DFT results

Ga2Mg3Rh (Immm), [100] axis strained uniaxially by -2%; DFT-r2SCAN; longest center-to-vertex distance in the Rh coordination polyhedron: 2.718 angstrom